Computed values

## monoclinic Pt<sub>3</sub>PdGe<sub>2</sub>Si<sub>2</sub> (Pm, #6)
PBEsol results
mean bond length at the Pt site for 10-fold coordination: 2.701 Å
mean bond length at the Pd site for 10-fold coordination: 2.691 Å